Simulation summary

Compound; Space group; Case; Theory; Lattice thermal conductivity within one 100 nm grain (a) [W/(m K)]; Lattice thermal conductivity within one 100 nm grain (b) [W/(m K)]; Lattice thermal conductivity within one 100 nm grain (c) [W/(m K)]
As2SeS2; P2_1/c; 300 K; r2SCAN+rVV10; 0.62; 1.0; 1.7
orthorhombic NaTaO3; Pnma; 300 K; r2SCAN; 4.3; 4.0; 4.3